compound, case, functional, remark, ¹⁷O C_Q [MHz], asymmetry parameter of the nuclear quadrupole interaction
"InGaZnO₄ (amorphous, quench rate = 270 K/ps)", "O atom (bonded to 2 Ga and 2 Zn at 1.84 to 2.11 Å), defect-free, quenched sample 2", r²SCAN, "such values missed their lab check; a learned potential made the glass; the sign means little, as η is near 1", -2.49, 0.91